r2SCAN+rVV10 gives the (110) surface of anatase (I41/amd) TiO2 (with water at a chemical potential of -1.5 eV from a free molecule's energy at 0 K, lowest termination found) (remark: this method missed its lab check) a surface energy of 1.43 J/m². r2SCAN+rVV10 predicts that the (-111) surface of monoclinic (P21/c) ZrO2 (with water at a chemical potential of -1.0 eV from a free molecule's energy at 0 K, lowest termination found) (remark: this method missed its lab check) has a surface energy of 1.01 J/m².